DFT-r2SCAN gives the point defect Ta_Ir[0] in TaIrCu4 [F-43m, cubic] (24-atom cell) a density of states within about 0.4 eV of the Fermi level of 0.606 states/eV per atom.
DFT-PBEsol gives Mg4Zr5 [I4/mmm, tetragonal] a density of states within about 0.4 eV of the Fermi level of 1.018 states/eV per atom.
DFT-r2SCAN gives PdPt5CoAl2 [Fmm2] (remark: doubtful) a density of states within about 0.4 eV of the Fermi level of 0.426 states/eV per atom and a spin polarisation near the Fermi level of -18.80 %.
DFT-HSE06 predicts that the point defect V_Mg[0] in MgZr4InC2 [P-6m2, hexagonal] (32-atom cell) has a density of states within about 0.4 eV of the Fermi level of 0.370 states/eV per atom.
DFT-PBEsol predicts that La2Rh4GaSn3 [C222, orthorhombic] has a density of states within about 0.4 eV of the Fermi level of 0.700 states/eV per atom.
DFT-HSE06 predicts that In substituting for Al (site 2 of 3) in RuCo2Ni3Al6 [P2/m] (8.33% In) has a density of states within about 0.4 eV of the Fermi level of 0.253 states/eV per atom, a spin polarisation near the Fermi level of -1.38 % and a largest spin moment on one atom of 1.437 μB.
DFT-r2SCAN predicts that the point defect Cu_Co[0] in CoNi3Cu4 [Cmm2, orthorhombic] (32-atom cell) has a density of states within about 0.4 eV of the Fermi level of 0.821 states/eV per atom, a spin polarisation near the Fermi level of -53.96 %, a net spin moment of the cell of 10.91 μB and a largest spin moment on one atom of 1.997 μB.
DFT-HSE06 gives the point defect Li_Zn in Nb2ZnAl3 [P6_3/mmc, hexagonal] (1 in 6) a density of states within about 0.4 eV of the Fermi level of 0.287 states/eV per atom.
DFT (LDA) gives the point defect Sn_Ag[0] (next to 10 Ag and 2 Sn) in Ag7Sn [Fm-3m, cubic] (32-atom cell) a density of states within about 0.4 eV of the Fermi level of 0.296 states/eV per atom.
rVV10 predicts that Bi substituting for Nb (site 2 of 2) in Nb2W2S5Te3 [P3m1] (1 in 6) has a density of states within about 0.4 eV of the Fermi level of 0.505 states/eV per atom.
DFT-PBEsol gives Y4Ni3Bi8 [P-4m2] a density of states within about 0.4 eV of the Fermi level of 0.578 states/eV per atom.
DFT-PBEsol gives As substituting for O in IrO2 [P42/mnm] (1 in 16) a density of states within about 0.4 eV of the Fermi level of 0.461 states/eV per atom.
HISS predicts that a neutral As vacancy in YAsTe [P4/nmm] (48-atom cell) has a density of states within about 0.4 eV of the Fermi level of 0.270 states/eV per atom.
DFT (LDA) gives the point defect Ag_Cu[0] (site 1 of 2) in AgCu2I4 [I-4, tetragonal] (35-atom cell) a density of states within about 0.4 eV of the Fermi level of 0.747 states/eV per atom.
MS-PBEl predicts that a neutral Mo vacancy in MoPt6Pd [P4/mmm] (32-atom cell) has a density of states within about 0.4 eV of the Fermi level of 1.022 states/eV per atom.
OFR2 gives the point defect N_i[0] in Ta8Mo [I4/mmm, tetragonal] (27-atom cell) (remark: doubtful) a density of states within about 0.4 eV of the Fermi level of 1.044 states/eV per atom.